We ran LAK on Al₄AsPSb₂ [P2/m, No. 10] (remark: doubtful: it includes the strain energy of another functional's geometry) and found that its energy of mixing from Al2AsSb and Al2PSb in the R-3m structure is 4.729 meV/atom.